{"compound": "orthorhombic magnesium cyanamide", "space_group": "F222", "method": "PET-OMat-S (machine-learned potential)", "volume [Å³ per atom]": 14.3}
{"compound": "monoclinic Mg₂MnS₆Sc₂", "space_group": "C2/m", "method": "PET-OMat-S (machine-learned potential)", "lowest optical phonon at the zone centre (negative if imaginary) [cm⁻¹]": 80.43}
{"compound": "rhombohedral BiCuSr", "space_group": "R3m", "system": "(112̄0) surface plane, film thickness 6.9 Å", "method": "HSE", "electron affinity [eV]": 3.43}
{"compound": "wurtzite GaAs", "space_group": "#186", "system": "Br atom occupying an As lattice site, 1/24 substitution", "method": "GGA-PBEsol", "remark": "doubtful", "substitution energy [eV]": 1.43}